Calculated properties

clean TiN(100), Mo(CO)6 adsorbed on a full inhibitor layer of diethyl sulfide (bound by Et2S → C2H5S* + C2H5*; 2.2 per nm²), 1.78 nm² cell; optB88-vdW//r2SCAN+rVV10 (remark: not checked against measurements); molecular ΔE_ads (negative for binding): -1.12 eV
clean W(110), bis(tert-butylimido)bis(dimethylamido)molybdenum adsorbed on a full inhibitor layer of aniline (bound by aniline → C6H6N* + ½ H2; 2.7 per nm²), 1.48 nm² cell; optB88-vdW//r2SCAN+rVV10 (remark: not checked against measurements); molecular ΔE_ads (negative for binding): -1.28 eV
(101) surface of α-cristobalite SiO2 at a coverage of 4.9 NH2 nm⁻², Mo(CO)6 adsorbed, 1.63 nm² cell; optB88-vdW//r2SCAN+rVV10 (remark: not checked against measurements; the slab has a lower form; the surface is metastable, as it has a lower form); molecular ΔE_ads (negative for binding): -0.62 eV
amorphous HfO2 with 6.7 OH per nm², (cyclopentadienyl)tris(dimethylamido)hafnium adsorbed on a full inhibitor layer of trimethoxy(phenyl)silane (bound by SiPh(OMe)3 + H* → SiC8H11O2* + CH4O; 2.5 per nm²), less one molecule per cell,, 1.19 nm² cell; optB88-vdW//r2SCAN+rVV10 (remark: not checked against measurements; one patch of a glass that a learned potential made; the reference layer relaxed to a lower form); molecular ΔE_ads (negative for binding): -1.39 eV